Computed values

compound & symmetry & case & functional & remark & result \\
\hline
As atom with a dangling bond and two back bonds to Ga near the boundary between Al$_2$O$_3$ and As-terminated (001) GaAs & - & 0.7 Å into the GaAs from interface 1, the upper As-terminated (001) face of GaAs against Al2O3, total charge +1, reaction: As-H → bare As + H in a nearby bond & HISS + transition-state theory with a kT/h prefactor & one path at one site in one model; a route with other bond changes is lower; the bonds that change differ from those named; not checked against measurements & decadic logarithm of the ZPVE-corrected rate constant of the reverse reaction in s⁻¹ at 125 °C 3.5; decadic logarithm of the ZPVE-corrected rate constant of the reverse reaction in s⁻¹ at 400 °C 7.5 \\
substrate-free ZrO$_2$ film 6 cation layers thick, cut parallel to the (001) plane of the tetragonal P42/nmc crystal & - & planes indexed using lattice constants 3.6, 3.6, 5.2 Å, after adsorption of 1 NH$_3$ on each face of the 26 Å² cell & LDA on r2SCAN+rVV10 geometries & not checked against measurements; the film left that phase as it relaxed, and what it became depends on the search; the bare film is only metastable & adsorption energy per NH$_3$ relative to the bare film (negative if favorable) -1.740 eV \\
(0001) surface of β-Si$_3$N$_4$ covered with NH$_2$ (6.0 nm⁻²) and NH (6.0 nm⁻²) & - & reaction N-WF3(NH2)2* + NH3 → N-WF2(NH2)3* + HF (co-reactant's ligand exchange; following N-H* + WF6 → N-WF5* + HF and then N-WF5* + NH3 → N-WF4(NH2)* + HF and then N-WF4(NH2)* + NH3 → N-WF3(NH2)2* + HF; the grafted W is bonded to one N of the surface; one surface proton has also moved), computational cell spanning 1.50 nm^2 & RPBE//r2SCAN+rVV10 & not checked against measurements; includes a rearrangement of the surface; other bonds change too & energy change on reactant adsorption (adsorbed minus separated) -0.07 eV \\
zircon-type hafnium(IV) silicate & - & N–vacancy complex ($\mathrm{N_{O}}$–$\mathrm{V_{O}}$), charge-state-specific ground-state geometry & HSE & its two charges lie on unlike sites or axes; not checked against measurements & (+2/+1) CTL above the VBM 1.93 eV; pressure coefficient of the (+2/+1) charge transition level with respect to the valence band edge -13 meV/GPa; pressure coefficient of the (+2/+1) transition level relative to the conduction band, as depth below the CBM 37 meV/GPa \\
vanadium(III) nitride & P-6m2 & Zn diffusion via vacancies, at a V lattice site with a paired V vacancy, rich limits bounded by the pure elements or by spontaneously forming vacancies, no competing compounds included & PBEsol on r2SCAN geometries & the same calculation in r2SCAN missed its lab check; a structure wasn't relaxed in its final electronic state; diffusion in real samples may be far faster & activation energy for diffusion including vacancy formation in the vanadium-rich limit 7.06 eV; activation energy for diffusion including vacancy formation in the nitrogen-rich limit 4.31 eV \\
pristine bixbyite-type In$_2$O$_3$(111) & - & surface In atom (bonded to 5 O, and to Cl of the adsorbate; 0.9 Å below the adsorbate-free surface's top heavy atom; one of 2 alike) beside reacted BCl3 (split into BCl2 (on O) and Cl (on In)), at a coverage of 0.56/nm² & r2SCAN on r2SCAN+rVV10 geometries & other products may be lower & ground-state q$_{Bader}$(In) 1.91 e; In Bader charge (core-hole state, incl. hole charge) 2.33 e \\
Sb substituting for Si at the coincidence interface of C54 TiSi2(001) with two sheets of graphene & - & one solute atom per 0.59 nm², matched at 1:4 surface cells, rotated by 0.1°, graphene strained by -2.8% and -3.4%, with a the shortest axis and c the longest & r2SCAN+rVV10 & not checked against measurements; an idealized interface, with no sites tried inside the graphene; the fracture surfaces are metastable & free surface segregation energy, bulk TiSi$_2$ substitutional site → TiSi$_2$ fracture surface (negative when surface-bound) -1.59 eV \\
Sc in place of one Rh atom in the top plane of the Rh(111) surface & - & - & rev-vdW-DF2 & this method missed its lab check on pure metals & Sc_Rh defect formation energy with chemical potentials from solid Sc and solid Rh -2.60 eV; energy of the impurity at this site relative to the same kind of site 4.3 Å deep (negative means more stable here) -0.61 eV \\
bare Al(111) facet & - & reaction Et* + H* → C2H6 (ligand's removal by adsorbed hydrogen; following C2H6 → Et* + H*), 1.10 nm² simulation cell & RPBE//r2SCAN+rVV10 & not checked against measurements & ΔE$_{rxn}$ (separated products) -1.24 eV; reaction energy to the adsorbed products, before desorption -1.16 eV; product desorption energy -0.07 eV \\
H-passivated 4H-SiC(000-1), one H per surface C, after H→F exchange of 6.1 atoms per nm² & - & removal of one surface atom as SiF4(g), in-plane supercell area: 0.98 nm2 & RPBE//r2SCAN+rVV10 & not checked against measurements; a rebuilt layer, which a real surface needn't reach; an upper bound; on the hexagonally stacked one of this polytype's two terraces & ΔE$_{removal}$ at the most favorable site found, with any ligands drawn from the surface 7.91 eV \\
otherwise clean InP(110) surface & - & reaction AsH2C(CH3)3(g) + Cl* → AsHC(CH3)3* + HCl(g) (exchange with a surface group; the molecule's H atom bonds to the surface group's Cl atom, and the rest of the molecule stays on the surface) at a surface In atom, next to an H-covered P atom, in-plane cell area 1.47 nm² & r2SCAN+rVV10 & not checked against measurements & energy of adsorption before reaction, with negative values for bound states -1.05 eV; energy of reaction between isolated reactants and isolated products 0.70 eV \\
Zr(0001)/w-Al$_{0.75}$Y$_{0.25}$N(0001)/Zr(0001) junction in short circuit & - & 8 cation planes across the film, ordered cation sublattice with zigzag chains of the minority species, film's in-plane lattice imposed on hcp Zr, no domain walls & RPBE on r2SCAN+rVV10 geometries & the same calculation in HSE06 missed its lab check; an interface reacted; a band edge is near the Fermi level in r2SCAN+rVV10, so carriers may spill into the film & electron Schottky barrier height with polarization pointing away from the interface 0.07 eV; electron Schottky barrier height with polarization pointing toward the interface 1.20 eV; hole injection barrier at the electrode from which the polarization points away 2.77 eV; hole barrier Φ$_h$ at the interface with positive bound polarization charge 1.65 eV \\
one Cr atom on free-standing single-layer 1H-MoS$_2$ with 2 S vacancies at nearest separation across the two faces, at +2% (tensile) biaxial strain & - & - & RPBE on r2SCAN+rVV10 geometries & the same calculation in r2SCAN+rVV10 missed its lab check; the top is a crossing of two electronic states & transition-state energy relative to the isolated atom, for passage through the sheet -0.26 eV; energy at the through-sheet saddle point with respect to an adatom on the defect-free sheet 0.59 eV \\
h-boron nitride & P6$_3$/mmc & Al–Be complex ($\mathrm{Al_{B}}$–$\mathrm{Be_{B}}$), at the measured lattice, charge 0, spin 1/2, about C1 symmetry, nucleus: Al with 4 N at 1.75 to 2.03 Å, part of the defect, 1.79 Å from the atom with the most spin & DD-PBE0 on HSE06 geometries & the sign means little, as η is near 1 & quadrupole coupling constant C$_Q$(²⁷Al) -12.8 MHz \\
amorphous GaZnO_x (Ga/Zn = 1/2) & - & O atom (neighbours Ga at 1.94 Å (which has 4 O), Zn at 1.99 Å (4 O), Zn at 2.04 Å (3 O), Ga at 2.10 Å (5 O); 2.61 Å from the defect) at interstitial H (charge -1; as H on metal; nearest metals Zn at 1.6 Å, Zn at 1.7 Å, Ga at 2.5 Å, Zn at 2.9 Å and Zn at 2.9 Å) & r²SCAN & not checked against measurements; a learned potential made the glass; usually not the lowest form at this charge; includes a lasting rearrangement of the glass; without the cell's charged background, about 0.2 eV higher per unit of positive charge; with the core hole its sign may differ & O 1s XPS binding energy shift (initial-state approximation) referenced to the mean of all O sites in the defect-free film 0.47 eV; initial-state O 1s core-level shift (CLS) from the same atom's binding energy in the pristine structure 0.73 eV \\
the gas-phase ligand exchange ZrCl4 + GeH4 → ZrHCl3 + GeH3Cl & - & - & PW6B95-D3(BJ)//ωB97X-D3(BJ) & not checked against measurements & reaction enthalpy ΔH$_r$ (298 K) 134.5 kJ mol⁻¹ \\
clean AlN(10-10) surface & - & ordered monolayer of the thiol C4H10S (R-SH → RS* + H*, R = butyl, H* on a surface anion), Γ = 2.59 molecules nm⁻², 2/cell & rev-vdW-DF2 & not checked against measurements & reaction energy per molecule relative to the uncoated surface and gas-phase molecules (negative = favorable) -3.29 eV; ΔE$_{rxn}$ per unit area (vs uncoated surface + gas, negative if exothermic) -8.5 eV/nm² \\
loss of one H atom from adsorbed BHF$_2$ to the Ir(100) surface, leaving BF$_2$* and H* & - & - & r2SCAN+rVV10//rev-vdW-DF2 & the same calculation in rev-vdW-DF2 missed its lab check; no saddle, as the path falls straight to the products; a reactant or product has no intact minimum & E$_a$,app along the proposed path (gas-phase reactant as reference) -0.12 eV \\
Zn at the coincidence boundary between Cu (001) and TiN (001) & - & solute replacing the most compressed Cu atom, one per 0.83 nm², 13:9 surface-cell coincidence, 33.7° rotation, strain on TiN 1.5% and 1.5% & r²SCAN & not checked against measurements; an idealized interface, with no sites tried inside the TiN & solute binding energy relative to a substitutional site in bulk Cu, negative if bound -0.09 eV \\
Mo substituting for Al at the (112)[1-10] symmetric tilt grain boundary in θ-CuAl2 & - & one solute atom per 0.83 nm² & GGA-PBEsol & not checked against measurements & E$_{seg}$ at the most stable segregation site, relative to a substitutional site in bulk CuAl$_2$ (negative if bound) -0.76 eV \\
a shorted capacitor of wurtzite Al0.86B0.14N (0001) between Cu(111) electrodes & - & 8 cation planes thick, ordered alloy with zigzag chains of the rarer cation, fcc Cu strained to fit the film, abrupt single-domain model, planes counted from the interface that the polarization points away from & r2SCAN+rVV10 & not checked against measurements; the electrode is strained by up to 6.1% & out-of-plane polar cation–anion displacement in cation layer 7 0.55 Å; out-of-plane polar cation–anion displacement in cation layer 8 0.59 Å \\
zirconium & P6$_3$/mmc & Ir diffusion via vacancies, substituting for Zr, as a complex with a vacant Zr site & PBEsol on r2SCAN geometries & the same calculation in r2SCAN missed its lab check on differences between solutes & E$_a$ for diffusion, equilibrium c$_v$ 2.94 eV; diffusion activation energy at constant vacancy concentration 0.77 eV \\
one substitutional palladium atom on the molybdenum sublattice 0.1 Å beneath the Mo/Si-terminated (110) facet of tetragonal-phase MoSi$_2$ & - & - & BEEF-vdW on rescaled rev-vdW-DF2 geometries & the same calculation in rev-vdW-DF2 missed its lab check on pure metals & Pd_Mo defect formation energy with chemical potentials from solid Pd and solid Mo -0.72 eV; energy of the impurity at this site relative to the same kind of site 4.6 Å deep (negative means more stable here) -2.92 eV \\
the reaction C2H5* → C2H4* + H* on Al-terminated D023-ZrAl3(110) & - & - & harmonic transition-state theory on RPBE//rev-vdW-DF2 & - & base-10 logarithm of the forward reaction rate constant in s⁻¹ at 200 °C -0.3; base-10 logarithm of the forward reaction rate constant in s⁻¹ at 300 °C 1.9; base-10 logarithm of the forward reaction rate constant in s⁻¹ at 400 °C 3.5; log10 of the reverse reaction rate per site in s⁻¹ at unit coverages and 300 °C 3.9 \\
the aqueous cleavage of the Si-Ge bond of Si(GeH3)2(OH)-GeH3 (a cluster model of SiGe) by HF with H3O⁺ & - & 3 further explicit waters, etchant at 1 mol/L, its parts already together, associative path & ωB97M-V/SMD//B3LYP-D4 & this method missed its lab check; ωB97M-V's barriers for Ge and SiGe are far above those from measured etch rates & effective activation Gibbs energy at 25 °C (maximum rise above the lowest preceding minimum, reactants included) 102.5 kJ mol⁻¹; base-10 logarithm of the per-bond Eyring rate in s⁻¹ at 25 °C and a pre-associated etchant concentration of 1 mol L⁻¹ -5.2 \\
amorphous GaZnO_x (Ga/Zn = 5/1) & - & O atom (bonded to 2 Ga and 1 Zn at 1.79 to 1.97 Å) (the lower in coupling of 2 such), quenched sample no. 3, free of defects & r2SCAN with semicore states & such values missed their lab check; a learned potential made the glass & C_Q(¹⁷O) 4.72 MHz \\
amorphous InZnO_x (In/Zn = 1/1) & - & Zn atom (bonded to 4 O; 3.87 Å from the defect) at an O vacancy holding two H (charge +2; as one H on metal and a hydroxyl; the missing O was bonded to 3 In; nearest metals In at 1.9 Å, In at 2.3 Å, In at 2.7 Å, Zn at 3.3 Å and Zn at 3.4 Å) & r²SCAN & such values missed their lab check; a learned potential made the glass; includes a lasting rearrangement of the glass & QCC C_Q for Zn-67 16.4 MHz; η$_Q$ 0.66 \\
gas-phase formation of SiH$_4$ and AlH$_2$Br from SiH$_3$Br and AlH$_3$ via ligand exchange & - & - & r2SCAN-D4//ωB97X-D3(BJ) & not checked against measurements & activation enthalpy at 298 K relative to the separated reactants on the singlet surface -12.8 kJ mol⁻¹ \\
uncovered amorphous Al$_2$O$_3$ surface & - & reaction AlCl3* + pyridine(g) → AlCl3(py)* (py = pyridine) at a top Al atom (originally bonded to 3 O), in-plane supercell area: 1.11 nm2 & ωB97M-V//r2SCAN+rVV10 & not checked against measurements; a state may be metastable; one patch of a glass that a learned potential made & energy change on ligand uptake -1.17 eV \\
wurtzite zinc monoxide & - & oxygen–zinc divacancy ($\mathrm{V_{O}}$–$\mathrm{V_{Zn}}$), N↑ − N↓ equivalent to 1 μB at q = +1 and 0 μB at q = 0 & HISS & - & ΔQ in the one-dimensional configuration coordinate diagram (+1/0) 2.83 amu^½ Å; maximum displacement of any atom between the q = +1 and q = 0 geometries 0.18 Å \\
quartz-type germanium(IV) oxide & - & Mn on the Ge site ($\mathrm{Mn_{Ge}}$) & DD-RSH-CAM & less sure for a partly filled d or f shell; the carriers may be the host's own; a charge may not be stable; the host's gap may be too wide; this method missed its lab check & (+3/+1) CTL above the VBM 1.35 eV; (+3/+1) CTL below the CBM 7.03 eV \\
TiN & Fm-3m & La on Ti's site & optB86b-vdW on r2SCAN geometries & not checked against measurements & defect formation energy of dissolved La, chemical potentials fixed by bulk La and bulk Ti 4.80 eV \\